Q: What does ωB97X-D3(BJ) give for the transition state of the gas-phase protolysis Ta(N(CH3)2)5 + H2O2 → Ta(N(CH3)2)4(OOH) + HN(CH3)2 (singlet path)?
A: The magnitude of the imaginary vibrational frequency is 809 cm-1 and the Hirshfeld group charge Q of the atoms originating from the first reactant is 0.08 e.

Task: estimate the ωB97X-D3(BJ) result for the transition state of the gas-phase ligand exchange Al(CH3)2Cl + BBr3 → Al(CH3)BrCl + BBr2CH3 (singlet path).
Answer: magnitude of the imaginary vibrational frequency 306 cm-1 and Hirshfeld group charge Q of the atoms originating from the first reactant -0.15 e

Q: What does ωB97X-D3(BJ) give for the proton-transfer transition state of the gas-phase ligand exchange ReCl5 + CH3CH(CH3)OH → Re(CH3CH(CH3)O)Cl4 + HCl (triplet path)?
A: The magnitude of the imaginary vibrational frequency is 852 cm-1, the Hirshfeld group charge Q of the atoms originating from the first reactant is -0.13 e and the total spin population on the atoms of the first reactant is 1.97.

Q: What does ωB97X-D3(BJ) give for the gas-phase TS for protolytic formation of SiCl2(OCH3)2 from SiCl3OCH3 and CH3OH with release of HCl (singlet path)?
A: The magnitude of the imaginary vibrational frequency is 178 cm-1 and the Hirshfeld group charge Q of the atoms originating from the first reactant is -0.25 e.

Q: What does ωB97X-D3(BJ) give for the gas-phase TS for protolytic formation of Ta(CH3)2Cl2I from Ta(CH3)3Cl2 and HI with release of CH4 (singlet path)?
A: The magnitude of the imaginary vibrational frequency is 243 cm-1 and the Hirshfeld group charge Q of the atoms originating from the first reactant is 0.01 e.

Task: estimate the B3LYP-D4/C-PCM result for the first transition state in TiO2 etching by aqueous HF with H3O⁺, modeled as Ti-O bond breaking in the Ti(OH)3-OTi(OH)3 cluster (3 further explicit waters, etchant at 1 mol/L, its parts already together, a path on which the metal first binds the new group; at this point: Ti-F forms and H transfer).
Answer: magnitude of the imaginary vibrational frequency 235 cm-1

Q: What does ωB97X-D3(BJ) give for the transition state of the gas-phase silylation Ir(hfac)(CO)2 + Si2H6 → Ir(SiH3)(CO)2 + SiH3OC(CF3)(CHC(CF3)(O)) (singlet path, step 2 of 2; hfac: hexafluoroacetylacetonate)?
A: The magnitude of the imaginary vibrational frequency is 186 cm-1, the d(Ir–Si) of the additional bond between the reactants is 2.61 Å, the order of the additional iridium-silicon bond between the two reacting species from Mayer analysis is 0.63 and the Hirshfeld group charge Q of the atoms originating from the first reactant is 0.11 e.

Q: What does ωB97X-D3(BJ) give for the gas-phase TS for protolytic formation of SiCl(CH3)2(OCH2CH3) from SiCl(CH3)3 and CH3CH2OH with release of CH4 (singlet path)?
A: The magnitude of the imaginary vibrational frequency is 1092 cm-1, the d(Si–H) of the additional bond between the reactants is 1.90 Å, the order of the additional silicon-hydrogen bond between the two reacting species from Mayer analysis is 0.12 and the Hirshfeld group charge Q of the atoms originating from the first reactant is -0.16 e.

Task: estimate the ωB97X-D3(BJ) result for the TS of the ligand exchange WF6(g) + GeH4(g) → WHF5(g) + GeH3F(g) (singlet path).
Answer: magnitude of the imaginary vibrational frequency 297 cm-1, d(W–Ge) of the additional bond between the reactants 3.14 Å, order of the additional tungsten-germanium bond between the two reacting species from Mayer analysis 0.16 and Hirshfeld group charge Q of the atoms originating from the first reactant -0.21 e

Task: estimate the ωB97X-D3(BJ) result for the gas-phase TS for protolytic formation of W(NH2)3Cl3 from W(NH2)2Cl4 and NH3 with release of HCl (singlet path, step 1 of 2).
Answer: magnitude of the imaginary vibrational frequency 75 cm-1 and Hirshfeld group charge Q of the atoms originating from the first reactant -0.22 e

Task: estimate the ωB97X-D3(BJ) result for the gas-phase TS for protolytic formation of SiF3N(CH3)2 from SiHF2N(CH3)2 and HF with release of H2 (singlet path).
Answer: magnitude of the imaginary vibrational frequency 969 cm-1, d(Si–H) of the additional bond between the reactants 1.78 Å, order of the additional silicon-hydrogen bond between the two reacting species from Mayer analysis 0.20 and Hirshfeld group charge Q of the atoms originating from the first reactant 0.04 e

Q: What does ωB97X-D3(BJ) give for the transition state of the gas-phase protolysis Rh(CH2CHCHCH2)Cp + HCl → Rh(CH2CHCHCH2)Cl + CpH (singlet path)?
A: The magnitude of the imaginary vibrational frequency is 67 cm-1 and the Hirshfeld group charge Q of the atoms originating from the first reactant is -0.01 e.

Q: What does ωB97X-D3(BJ) give for the transition state of the gas-phase abstraction Cu(dmap)2 + CH3 → Cu(CH3N(CH3)CHCH(CH3)O)(dmap) + CH4 (singlet path; dmap: 1-dimethylamino-2-propoxide)?
A: The magnitude of the imaginary vibrational frequency is 570 cm-1, the d(Cu–C) of the additional bond between the reactants is 1.92 Å, the order of the additional copper-carbon bond between the two reacting species from Mayer analysis is 0.95 and the Hirshfeld group charge Q of the atoms originating from the first reactant is 0.15 e.

Task: estimate the ωB97X-D3(BJ) result for the transition state of the gas-phase silylation Co(EtCp)2 + SiH4 → Co(EtCp)(SiH3) + EtCpH (quartet path; EtCpH: 1-ethylcyclopentadiene).
Answer: magnitude of the imaginary vibrational frequency 1395 cm-1, d(Co–H) of the additional bond between the reactants 1.92 Å, order of the additional cobalt-hydrogen bond between the two reacting species from Mayer analysis 0.18, Hirshfeld group charge Q of the atoms originating from the first reactant 0.10 e and total spin population on the atoms of the first reactant 2.94

Q: What does B3LYP-D4/C-PCM give for the second transition state for cleavage of the Ti–O bond in the TiO2 cluster model Ti(OH)2F-OTi(OH)3 by HF2⁻ in water (3 further explicit waters, etchant at 1 mol/L, a path on which the metal first binds the new group; at this point: Ti-F forms)?
A: The magnitude of the imaginary vibrational frequency is 92 cm-1.

Task: estimate the ωB97X-D3(BJ) result for the gas-phase oxidative-addition TS for PtCl2(CO)2 + GeH4 → PtH(GeH3)Cl2(CO)2 (singlet path).
Answer: magnitude of the imaginary vibrational frequency 184 cm-1 and Hirshfeld group charge Q of the atoms originating from the first reactant -0.07 e

Task: estimate the ωB97X-D3(BJ) result for the transition state of the gas-phase oxidative addition Rh(C2H4)2(acac) + CH3CH2I → Rh(C2H4)2(C2H5)(acac)I (singlet path; acac: acetylacetonate).
Answer: magnitude of the imaginary vibrational frequency 382 cm-1 and Hirshfeld group charge Q of the atoms originating from the first reactant 0.00 e

Task: estimate the ωB97X-D3(BJ) result for the gas-phase oxidative-addition TS for Rh(CH2CHCH2)(CO) + N2H4 → Rh(CH2CHCH2)(NH2)2(CO) (singlet path) (remark: spin-contaminated).
Answer: magnitude of the imaginary vibrational frequency 871 cm-1, Hirshfeld group charge Q of the atoms originating from the first reactant 0.02 e and first-reactant net spin population, absolute value 0.40

Q: What does ωB97X-D3(BJ) give for the transition state of the gas-phase reaction Ru(acac)2(CO)2 + C6H5OH → Ru(OC6H5)(acac)(CO)2 + Hacac (singlet path; second reactant: a molecular model of a phenolic hydroxyl; surface modeled: an oxidised carbon mask, or a resist; Hacac: acetylacetone (enol), acac: acetylacetonate)?
A: The magnitude of the imaginary vibrational frequency is 406 cm-1 and the Hirshfeld group charge Q of the atoms originating from the first reactant is 0.13 e.

Q: What does ωB97X-D3(BJ) give for the transition state of the gas-phase ligand exchange Ir(hfac)(CO)2 + SiH3N(CH3)2 → Ir(N(CH3)2)(CO)2 + SiH3OC(CF3)(CHC(CF3)(O)) (singlet path; hfac: hexafluoroacetylacetonate)?
A: The magnitude of the imaginary vibrational frequency is 115 cm-1 and the Hirshfeld group charge Q of the atoms originating from the first reactant is 0.05 e.

Q: What does ωB97X-D3(BJ) give for the gas-phase TS for protolytic formation of Si(CH3)(NH2)3 from Si(CH3)2(NH2)2 and NH3 with release of CH4 (singlet path)?
A: The magnitude of the imaginary vibrational frequency is 1111 cm-1, the d(Si–H) of the additional bond between the reactants is 1.97 Å, the order of the additional silicon-hydrogen bond between the two reacting species from Mayer analysis is 0.14 and the Hirshfeld group charge Q of the atoms originating from the first reactant is -0.20 e.

Q: What does ωB97X-D3(BJ) give for the transition state of the gas-phase abstraction Ru(cymene)(tmm) + CH3 → Ru(cyclo[C(CH(CH2)(CH3))CHCHC(CH3)CHCH])(tmm) + CH4 (doublet path; cymene: p-cymene, tmm: trimethylenemethane)?
A: The magnitude of the imaginary vibrational frequency is 1797 cm-1, the Hirshfeld group charge Q of the atoms originating from the first reactant is 0.02 e and the total spin population on the atoms of the first reactant is 0.51.

Task: estimate the ωB97X-D3(BJ) result for the transition state of the gas-phase silylation MoHCp(CO)3 + Si2H6 → Mo(SiH3)Cp(CO)3 + SiH4 (singlet path).
Answer: magnitude of the imaginary vibrational frequency 368 cm-1, d(Mo–Si) of the additional bond between the reactants 2.77 Å, order of the additional molybdenum-silicon bond between the two reacting species from Mayer analysis 0.45 and Hirshfeld group charge Q of the atoms originating from the first reactant 0.36 e

Task: estimate the ωB97X-D3(BJ) result for the transition state of the gas-phase ligand exchange SiH3N(CH3)2 + In(CH3)3 → SiH2(CH3)(N(CH3)2) + InH(CH3)2 (singlet path).
Answer: magnitude of the imaginary vibrational frequency 228 cm-1, d(Si–In) of the additional bond between the reactants 2.78 Å, order of the additional silicon-indium bond between the two reacting species from Mayer analysis 0.20 and Hirshfeld group charge Q of the atoms originating from the first reactant -0.08 e

Task: estimate the ωB97X-D3(BJ) result for the saddle point for the gas-phase NiCl2 + Si2Cl6 → Ni(SiCl3)Cl + SiCl4 silylation reaction (singlet path) (remark: spin-contaminated).
Answer: magnitude of the imaginary vibrational frequency 121 cm-1, d(Ni–Si) of the additional bond between the reactants 2.36 Å, order of the additional nickel-silicon bond between the two reacting species from Mayer analysis 0.45, d(Ni–Cl) of the additional bond between the reactants 2.60 Å, Hirshfeld group charge Q of the atoms originating from the first reactant -0.33 e and first-reactant net spin population, absolute value 0.09

Q: What does ωB97X-D3(BJ) give for the TS of the ligand exchange HfH(CH3O)3(g) + SiH4(g) → HfH2(CH3O)2(g) + SiH3OCH3(g) (singlet path)?
A: The magnitude of the imaginary vibrational frequency is 266 cm-1, the d(Hf–Si) of the additional bond between the reactants is 3.12 Å, the order of the additional hafnium-silicon bond between the two reacting species from Mayer analysis is 0.17 and the Hirshfeld group charge Q of the atoms originating from the first reactant is 0.13 e.

Q: What does ωB97X-D3(BJ) give for the transition state of the gas-phase protolysis RuCl4 + H2O2 → Ru(OOH)Cl3 + HCl (singlet path) (remark: spin-contaminated)?
A: The magnitude of the imaginary vibrational frequency is 910 cm-1, the Hirshfeld group charge Q of the atoms originating from the first reactant is -0.14 e and the first-reactant net spin population, absolute value is 0.00.

Q: What does ωB97X-D3(BJ) give for the gas-phase TS for protolytic formation of SiCl(CH3)2(SCH3) from SiCl(CH3)3 and CH3SH with release of CH4 (singlet path)?
A: The magnitude of the imaginary vibrational frequency is 878 cm-1, the d(Si–H) of the additional bond between the reactants is 1.77 Å, the order of the additional silicon-hydrogen bond between the two reacting species from Mayer analysis is 0.18 and the Hirshfeld group charge Q of the atoms originating from the first reactant is 0.10 e.

Q: What does ωB97X-D3(BJ) give for the transition state of the gas-phase addition MoOCl4 + SiH3N(CH3)2 → Mo(N(CH3)2)(SiH3O)Cl4 (singlet path)?
A: The magnitude of the imaginary vibrational frequency is 182 cm-1 and the Hirshfeld group charge Q of the atoms originating from the first reactant is -0.09 e.

Q: What does ωB97X-D3(BJ) give for the transition state of the gas-phase addition Mo((CH3)3CN)2Cl2 + H2 → MoH((CH3)3CNH)((CH3)3CN)Cl2 (singlet path)?
A: The magnitude of the imaginary vibrational frequency is 1537 cm-1, the d(Mo–H) of the additional bond between the reactants is 1.80 Å, the order of the additional molybdenum-hydrogen bond between the two reacting species from Mayer analysis is 0.32 and the Hirshfeld group charge Q of the atoms originating from the first reactant is -0.05 e.

Q: What does ωB97X-D3(BJ) give for the gas-phase protolysis TS, WOCl4 + HN(CH3)2 ⟶ WO(N(CH3)2)Cl3 + HCl (singlet path)?
A: The magnitude of the imaginary vibrational frequency is 654 cm-1 and the Hirshfeld group charge Q of the atoms originating from the first reactant is -0.12 e.

Task: estimate the ωB97X-D3(BJ) result for the transition state of the gas-phase abstraction Cu(hfac)(vtms) + OH → Cu(Si(CH2)(CH3)2(CHCH2))(hfac) + H2O (doublet path; hfac: hexafluoroacetylacetonate, vtms: vinyltrimethylsilane, SiC5H12).
Answer: magnitude of the imaginary vibrational frequency 1372 cm-1, d(Cu–O) of the additional bond between the reactants 1.95 Å, order of the additional copper-oxygen bond between the two reacting species from Mayer analysis 0.65, Hirshfeld group charge Q of the atoms originating from the first reactant 0.20 e and total spin population on the atoms of the first reactant 0.86